Computed values

formula  case  functional  remark  core-level In 3d binding-energy shift (relative to its element's mean in the defect-free film) [eV]
underdense amorphous InGaZnO4 of density 5.53 g/cm³  In atom (neighbours O at 2.11, 2.16, 2.18, 2.20, 2.26 and 2.31 Å; nearest metal Ga at 3.18 Å), quenched structure 3, no defects  r²SCAN ΔSCF  not checked against measurements; a learned potential made the glass  0.05